Compound; Space group; Theory; Result
orthorhombic TaW; Cmmm; PET-OMAD-S (machine-learned potential); volume 16.5 A^3/atom
LiAg2FeF6; P21/c; DFT (r2SCAN); total magnetic moment per atom 0.50 Bohr magnetons per atom